altaite (lead telluride) / r²SCAN+rVV10 / lowest optical phonon frequency ω_opt(Γ) 35 cm-1 / top of the phonon spectrum at Γ with the LO–TO correction applied 119 cm-1
rhombohedral scandium molybdenum carbide ScMoC₂ (R-3m) / r2SCAN / lowest optical phonon frequency ω_opt(Γ) 120 cm-1 / highest Γ-point phonon frequency without LO–TO splitting 721 cm-1
monoclinic ordered Hg₀.₂₅Cd₀.₇₅Se (C2/m) / r²SCAN+rVV10 / lowest optical phonon frequency ω_opt(Γ) 14 cm-1 / top of the phonon spectrum at Γ with the LO–TO correction applied 264 cm-1
rhombohedral cesium lead lanthanum telluride CsPb₃LaTe₅ (R3m) / r²SCAN+rVV10 / lowest optical phonon frequency ω_opt(Γ) 24 cm-1 / top of the phonon spectrum at Γ with the LO–TO correction applied 158 cm-1 / mean polar phonon frequency 51 cm-1
rhombohedral lead uranate (PbUO₄) (R-3m) / r²SCAN+rVV10 / lowest optical phonon frequency ω_opt(Γ) 72 cm-1 / top of the phonon spectrum at Γ with the LO–TO correction applied 698 cm-1 / mean polar phonon frequency 126 cm-1
monoclinic CsRb₂I₆Br (C2/m) / r²SCAN+rVV10 / lowest optical phonon frequency ω_opt(Γ) 28 cm-1 / top of the phonon spectrum at Γ with the LO–TO correction applied 169 cm-1
triclinic scandium molybdenum oxide ScMoO₄ (P-1) / r²SCAN+rVV10 / lowest optical phonon frequency ω_opt(Γ) 151 cm-1 / top of the phonon spectrum at Γ with the LO–TO correction applied 846 cm-1 / mean polar phonon frequency 238 cm-1
orthorhombic Zn₂(SeO₃)Cl₂ (Pccn) / r²SCAN+rVV10 / lowest optical phonon frequency ω_opt(Γ) 14 cm-1 / top of the phonon spectrum at Γ with the LO–TO correction applied 836 cm-1
ZrNBr (Pmmn) / r²SCAN+D4 / lowest optical phonon frequency ω_opt(Γ) 51 cm-1 / top of the phonon spectrum at Γ with the LO–TO correction applied 703 cm-1
orthorhombic potassium trifluoroberyllate (KBeF₃) (Pnma) / r²SCAN+rVV10 / lowest optical phonon frequency ω_opt(Γ) -18 cm-1 / top of the phonon spectrum at Γ with the LO–TO correction applied 1031 cm-1
orthorhombic strontium chlorate (Sr(ClO₃)₂) (Fdd2) / r²SCAN+rVV10 / lowest optical phonon frequency ω_opt(Γ) -24 cm-1 / top of the phonon spectrum at Γ with the LO–TO correction applied 1088 cm-1
tetragonal Be₂B₃P₇O₂₄ (P-4) / r²SCAN+rVV10 / lowest optical phonon frequency ω_opt(Γ) 90 cm-1 / top of the phonon spectrum at Γ with the LO–TO correction applied 1342 cm-1